Calculated properties

compound; space group; system; theory; remark; result
Cr3WSi8; C222, no. 21; -; PBEsol; -; compression modulus 215 GPa
HfPdCuSn; F-43m; -; BLYP; -; "elastic modulus C44 39.60 GPa; Voigt-Reuss-Hill Poisson ratio ν_VRH 0.433"
Y2FeNi; P4/mmm, no. 123; -; optB88-vdW; -; magnetization M 0.36 μB per atom
MnCoIrSn; Pmmm, no. 47; -; PBEsol; -; E_form -0.04 eV/atom
Cd2SiO4; C2/m, no. 12; -; r2SCAN; -; computed VBM–CBM gap 1.48 eV
ordered ZrS1.5Se0.5; C2/m, no. 12; -; rVV10; -; lowest optical-branch frequency at the BZ center (negative for an imaginary mode) 49.31 1/cm
BaVBiO6; P312, no. 149; -; PBEsol+U; -; mean atomic volume 15.6 Å³/atom
BaSr2Ca3As6; R32; -; LDA; -; "transverse elastic wave velocity in the polycrystal 2.529 km s⁻¹; θD^el 276.6 K"
ZrCoNiZn; F-43m, no. 216; -0.5% uniaxial strain parallel to [111]; r2SCAN; -; mean atomic volume 13.6 Å³/atom
BiNbO4; Cmc2_1, no. 36; +1.5% uniaxial strain parallel to [010]; r2SCAN; -; "strain energy Es 1.056 meV atom⁻¹; uniaxial stress (tension positive) 1.594 GPa"
Ag5Al; P4/mmm, no. 123; under 6 GPa; HISS; without LO-TO splitting; highest Γ-point phonon frequency 262 1/cm
Zn4Cu; I4/mmm, no. 139; -; r2SCAN+SOC; -; density of states within about 0.2 eV of the Fermi energy 0.254 states/eV per atom
TiIrCo4; F-43m, no. 216; -; MACE-MPA-0 (machine-learned potential); -; mean atomic volume 12.3 Å³/atom
Sr2PoS; P4/mmm, no. 123; -; rSCAN; -; mean atomic volume 34.3 Å³/atom
Mg3AlGaSe6; R3m, no. 160; +3% uniaxial strain parallel to [1-100]; r2SCAN+D3(BJ); -; lowest optical-branch frequency at the BZ center (negative for an imaginary mode) 22.58 1/cm
monoclinic Cu2SiS3; -; +1.5% (001) biaxial strain; PBEsol; doubtful; "orientationally averaged electronic relative permittivity εr,∞ 9.281; n∞ (orientational average) 3.046"
GeC; R-3m; -; PBEsol; -; mean atomic volume 12.2 Å³/atom
Ba2Ag3P; Pmm2; -; PET-OMat-S (machine-learned potential); -; E_form -0.46 eV/atom
Pd2CuSn; I4/mmm, no. 139; -4.5% equibiaxial strain in (010), other strain components zero; LDA; -; "density of states within about 0.2 eV of the Fermi energy 0.363 states/eV per atom; mean Fermi velocity ⟨vF⟩ 8.253 10⁵ m/s"
Y2Si2CN6; Immm, no. 71; -; r2SCAN; -; average nearest-neighbor distance around Si (CN = 2) 1.628 Å
Cu4Cd2SiGeS8; Pm, no. 6; -; HSE06; -; E_form -0.61 eV/atom
Si5C3; I-42m, no. 121; -; optB88-vdW; -; mean atomic volume 12.9 Å³/atom
Ga7N2P2As3; R3m, no. 160; +1.5% (0001) biaxial strain; r2SCAN; without LO-TO splitting; highest Γ-point phonon frequency 594 1/cm
BeZnSTe; R3m, no. 160; -0.8% uniaxial strain parallel to [0001]; r2SCAN; -; "lattice constant a 3.914 Å; c-axis length 19.25 Å; mass density 4.567 g/cm3; avg. NN distance rNN 2.337 Å; smallest first-neighbour distance of tellurium 2.418 Å; longest Te–X distance (X = first-shell neighbor) 2.532 Å"